First-principles data

## SnPt₄La₂Sb₃ (space group P4̄m2)
r²SCAN results
nearest neighbours (Pt–Sb): 2.60 Å
nearest neighbours (Pt–Sn): 2.68 Å
nearest neighbours (La–Pt): 3.42 Å

## Pd₂TlS₃ (space group P3̄m1)
r²SCAN results
field gradient Vzz (Tl): -18.3 ×10²¹ V/m²
field gradient's asymmetry (Tl): 0.00
field gradient Vzz (S): -4.43 ×10²¹ V/m²
field gradient's asymmetry (S): 0.32
quadrupole coupling size (S): 7.44 MHz
highest NQR line (S): 3.78 MHz

## AgHfB₂O₆ (space group C2/c)
r²SCAN results
energy of formation: -2.4 eV/atom

## Li4Pd3 (space group I4/mmm)
r²SCAN results
plasma frequency: 6.77 eV
rms Fermi velocity: 10.2 ×10⁵ m/s
resistivity times mean free path: 11.2 ×10⁻¹⁶ Ω m²
lowest plasma frequency: 5.67 eV
highest plasma frequency: 7.26 eV
resistivity times mean free path along best axis: 9.58 ×10⁻¹⁶ Ω m²

## ZnRuSi₄ (space group I4/mcm)
r²SCAN results
electrons per atom (filled shells, Ru 4d): 7.6
band centre from the Fermi level (filled shells, Ru 4d): -4.05 eV
electrons per atom (filled shells, Zn 3d): 9.9
band centre from the Fermi level (filled shells, Zn 3d): -8.37 eV
electrons per atom (filled shells, Si 3p): 2.8
band centre from the Fermi level (filled shells, Si 3p): -4.88 eV

## SnCa₂Na₄As₄ (space group Cc)
r2SCAN+rVV10 results
mean Bader basin volume (Na): 10.8 Å³
mean Bader basin volume (Ca): 15.3 Å³
mean Bader basin volume (Sn): 22.4 Å³
mean Bader basin volume (As): 46.9 Å³

## Na14Cd2O9 (space group P-3)
r²SCAN results
elastic constant (C15): -2.7 GPa

## Gd2GeAt2 (space group R-3m)
r2SCAN+rVV10 results
energy above hull: 0.0 meV/atom
density: 7.75 g/cm³
formation energy with spin-orbit coupling: -1.158 eV/atom